crystal	space group	case	method	result	experiment
InTe	-	thin film exposing the (110) face, roughly 13 angstroms thick	PBEsol	a 4.347 angstrom; lattice constant b 6.148 angstrom; average nearest-neighbour interatomic distance 3.009 angstrom; vertical distance between the top and bottom atoms 11.04 angstrom	-
InAl₂P₃	P3m1	-	PBE	a 3.995 angstrom; c lattice constant 9.808 angstrom	-
B₃N₂P	Cm	-	PBE	a 10.47 angstrom; lattice constant b 2.778 angstrom; c lattice constant 6.694 angstrom	-
Al₂AsSb	P1	-	PBEsol	a 4.188 angstrom; lattice constant b 7.245 angstrom; c lattice constant 11.07 angstrom	-
Mg₃Zn₂O₅	R3̄m	Bi_Zn, site fraction 1/14	PBEsol	a 3.022 angstrom; c lattice constant 37.14 angstrom; average distance from the dopant site to its 6 nearest neighbors 2.316 angstrom; relative variation of the volume per atom 3.108 %	-
zinc-blende GaN	-	Si_Ga, site fraction 1/16	PBEsol	a 4.496 angstrom; average distance from the dopant site to its 4 nearest neighbors 1.785 angstrom; relative variation of the volume per atom -0.186 %	-
rock-salt KI	-	-	PBEsol	a 6.992 angstrom; density 3.226 g/cm^3; average nearest-neighbour interatomic distance 3.496 angstrom; smallest interatomic separation 3.496 angstrom	a = 7.066 Å (fcc, 298 K), density 3.13 g/cm³ (B1)
AgCuIn4	I422	Li substituting for Ag, 1 in 4	PBEsol	a 6.718 angstrom; c lattice constant 5.404 angstrom; average distance from the dopant site to its 10 nearest neighbors 2.796 angstrom; relative variation of the volume per atom -0.746 %	-
CaPbS₂	R3̄m	Bi_Ca, site fraction 1/7	PBEsol	a 4.062 angstrom; c lattice constant 20.50 angstrom; average distance from the dopant site to its 6 nearest neighbors 2.837 angstrom; relative variation of the volume per atom 0.744 %	-
InBr	Cmcm	Te_Br, site fraction 1/12	rev-vdW-DF2	a 4.589 angstrom; lattice constant b 12.30 angstrom; c lattice constant 4.451 angstrom; average distance from the dopant site to its 5 nearest neighbors 3.132 angstrom; relative variation of the volume per atom -2.425 %	-
GeSi₁₁	Pmm2	-	r2SCAN	a 3.859 angstrom; lattice constant b 11.58 angstrom; c lattice constant 5.451 angstrom	-
RuCuAl₄	I422	-	PBE	a 5.996 angstrom; c lattice constant 5.169 angstrom; density 4.870 g/cm^3; average nearest-neighbour interatomic distance 2.564 angstrom; average distance from Cu to its 10 nearest neighbors 2.568 angstrom	-
Ge₇C	P3m1	Ga_Ge (site 5 of 7), 3.57% Ga doping	PBEsol	a 3.818 angstrom; c lattice constant 12.74 angstrom; average distance from the dopant site to its 4 nearest neighbors 2.394 angstrom; relative variation of the volume per atom -0.131 %	-
HfZrS₃Se	Pm	Cl_S (site 3 of 3), site fraction 1/12	PBE+D3(BJ)	a 5.884 angstrom; lattice constant b 3.635 angstrom; c lattice constant 6.281 angstrom; average distance from the dopant site to its 3 nearest neighbors 2.689 angstrom; relative variation of the volume per atom -0.011 %	-
CoAl2	P-3m1	Ga substituting for Al, 12.5% Ga	PBEsol	a 2.758 angstrom; c lattice constant 6.060 angstrom; average distance from the dopant site to its 3 nearest neighbors 2.449 angstrom; relative variation of the volume per atom -0.014 %	-
MgZnSi₂N₄	P2₁	-	PBE	a 5.291 angstrom; lattice constant b 5.059 angstrom; c lattice constant 6.397 angstrom; density 3.916 g/cm^3; average nearest-neighbour interatomic distance 1.832 angstrom; angle between the a and c axes of the conventional cell 90.02 deg	-